Simulation summary

NbFe2B4 in Immm | DFT-r2SCAN | lightness in the CIE L*a*b* color space 77 | a* 0.00 | CIE b* 4 | CIELAB chroma 4
Er4Ni13C4 in Cmmm | DFT-r2SCAN | lightness in the CIE L*a*b* color space 77 | a* 1 | CIE b* 4 | CIELAB chroma 4
Ta2Nb6Mo intermetallic in P-1 | DFT-r2SCAN | lightness in the CIE L*a*b* color space 79 | a* 1 | CIE b* 0.00 | CIELAB chroma 1
Mg2Zn7 intermetallic in R-3m | DFT-r2SCAN | lightness in the CIE L*a*b* color space 89 | a* 0.00 | CIE b* -3 | CIELAB chroma 3
Sr2MgAu3Ga4 intermetallic in P-4m2 | DFT-r2SCAN | lightness in the CIE L*a*b* color space 84 | a* -3 | CIE b* 11 | CIELAB chroma 11
Cu2Zn3Ga intermetallic in C2/m | DFT-r2SCAN | lightness in the CIE L*a*b* color space 84 | a* -1 | CIE b* -1 | CIELAB chroma 1
YSc2Al intermetallic in Immm | DFT-r2SCAN | lightness in the CIE L*a*b* color space 78 | a* 1 | CIE b* 2 | CIELAB chroma 2
Nb6RhZn intermetallic in I4/mmm | DFT-r2SCAN | lightness in the CIE L*a*b* color space 83 | a* -1 | CIE b* 2 | CIELAB chroma 2
Mg5PdPt6 in Immm | DFT-r2SCAN | lightness in the CIE L*a*b* color space 81 | a* 1 | CIE b* 2 | CIELAB chroma 2
Co2RhAl8 in Immm | DFT-r2SCAN | lightness in the CIE L*a*b* color space 75 | a* 0.00 | CIE b* -3 | CIELAB chroma 3
ScNi7 intermetallic in Fm-3m | DFT-r2SCAN | lightness in the CIE L*a*b* color space 82 | a* 2 | CIE b* 12 | CIELAB chroma 12
CeRu3Si2 in P6/mmm | DFT-r2SCAN | lightness in the CIE L*a*b* color space 77 | a* 5 | CIE b* 0.00 | CIELAB chroma 5
Mg2InGe in P21/m | DFT-r2SCAN | lightness in the CIE L*a*b* color space 85 | a* -2 | CIE b* -3 | CIELAB chroma 3
LaRh2Al10 intermetallic in Cmcm | DFT-r2SCAN | lightness in the CIE L*a*b* color space 83 | a* 0.00 | CIE b* 2 | CIELAB chroma 2
molybdenum nitride (MoN) in Pm-3m | DFT-r2SCAN | lightness in the CIE L*a*b* color space 77 | a* 7 | CIE b* -4 | CIELAB chroma 8
Sc3CS2 in Immm | DFT-r2SCAN | lightness in the CIE L*a*b* color space 62 | a* -5 | CIE b* -1 | CIELAB chroma 5